1. N on O's site in amorphous In-Ga-Zn oxide (In:Ga:Zn = 2:1:1), at an O site originally bonded to Ga at 1.86 Å, Ga at 1.88 Å, Zn at 2.10 Å, In at 2.14 Å, Fermi level at the conduction band minimum, against ½N2 and ½O2: r2SCAN (remark: a learned potential made the glass; not checked against measurements, and a related check on crystals missed; a single hole may be bound too weakly; one site in one model) formation energy (charge 0) 4.84 eV
2. third transition state in the aqueous cleavage of the Si-N bond of Si(NH2)2F-NHSiH3 (a cluster model of silicon nitride) by H3PO4 with H3O⁺, 3 further explicit waters, etchant at 1 mol/L, its parts already together, associative path; at this point: Si-O forms: B3LYP-D4/C-PCM Si-N distance (bond to the leaving group) 1.712 Å, magnitude of the imaginary frequency 77 cm-1, Si-O distance (forming bond) 2.923 Å, angle between the forming bond and the bond to the leaving group 80 degrees
3. pristine Mo(110), surface Mo atom (bonded to 10 Mo, and to As of the adsorbate; 0.1 Å above the adsorbate-free surface's top heavy atom) beside intact adsorbed AsH3, coverage 0.89 per nm²: r2SCAN ΔSCF on r2SCAN+rVV10 geometries (remark: its lab check passed, but had no case like this; at best metastable, as a reacted form is lower) core-level Mo 3d5/2 binding energy (from the Fermi level, calibrated to one measured line) 227.60 eV, core-level Mo 3d5/2 binding-energy shift (relative to the substrate's own line) -0.29 eV, initial-state part of the Mo 3d5/2 shift (relative to the substrate's own line) -0.19 eV, final-state (screening) part of the Mo 3d5/2 shift (relative to the substrate's own line) -0.10 eV
4. HfO2 glass, reaction Hf-O + H2 → Hf-H + H-O of one molecule with one Hf-O bond, at one 1.91 Å bond picked for a low product, with the attacked Hf bonded to 6 O, and the leaving O to 2 Hf at an angle of 140° to the bond: r2SCAN+rVV10 (remark: a learned potential made the glass; other bonds change too) zero-point correction to the energy of the molecule beside the bond before it reacts (relative to the free gas and the empty glass) 0.22 eV